According to HISS, a Si dangling bond (backed by two Si and one Ge, a centre of the Pb family) with added S near the interface of SiO₂ on Si₀.₇₅Ge₀.₂₅(001) pseudomorphic to Si (at a depth of 0.9 Å in the Si₀.₇₅Ge₀.₂₅ from interface 1) (remark: one site in one model; the site was built around H, so may be tight; a lower structure may be missing; not checked against measurements) has a passivation reaction energy (negative if exothermic) exchanging atoms with orthorhombic S8 (Fermi level at mid-gap of Si0.75Ge0.25) of -0.74 eV and a passivation reaction energy (negative if exothermic) from H2S, releasing H2 (Fermi level at mid-gap of Si0.75Ge0.25) of -0.25 eV. At the HISS level, an O vacancy with added S near the interface of SiO2 on the polar faces of 4H-SiC (0.9 Å into the amorphous SiO2 from interface 1, the Si face, (0001), of 4H-SiC against SiO2) (remark: one site in one model; not checked against measurements) shows a passivation reaction energy (negative if exothermic) exchanging atoms with orthorhombic S8 (Fermi level at mid-gap of 4H-SiC) of -0.88 eV and a passivation reaction energy (negative if exothermic) from H2S, releasing H2 (Fermi level at mid-gap of 4H-SiC) of -0.38 eV.